LaPdSn (space group P-62m), +4.5% uniaxial strain along [11-20] by PBEsol (remark: without LO-TO splitting) => top zone-centre optical mode 172 cm^-1
AlGaTe3 (space group Cmc21) by PET-OMat-S+D3(BJ) (machine-learned potential) (remark: without LO-TO splitting) => top zone-centre optical mode 288 cm^-1
TaNb5Ir2 (space group I4/mmm) by HSE06 (remark: without LO-TO splitting) => top zone-centre optical mode 242 cm^-1
MgAuAl4 (space group C2/m) by HSE06 (remark: without LO-TO splitting) => top zone-centre optical mode 333 cm^-1